Sn on Si's site next to Te on Si's site in diamond cubic Si (Fd-3m) (charge +1, spin 1/2, about C3v symmetry, nucleus: Si with 4 Si at 2.35 to 2.36 Å, 4.47 Å from the atom with the most spin, mean of 3 alike) was studied in HSE06 (remark: probably depends on the cell's size; the isotropic part lacks core polarization), where its A_iso(²⁹Si) equals -17.1 MHz and its b(²⁹Si) (A∥ = a + 2b) equals 0.10 MHz.
Within HSE06, P on Si's site next to Ti on Si's site in beta-Si3N4 (P63/m) (charge -2, spin 1/2, about C1 symmetry, nucleus: Si with 4 N at 1.67 to 1.77 Å, 2.96 Å from the atom with the most spin) (remark: the isotropic part lacks core polarization) is found to have an A_iso(²⁹Si) of -21.4 MHz and a b(²⁹Si) (A∥ = a + 2b) of -0.88 MHz.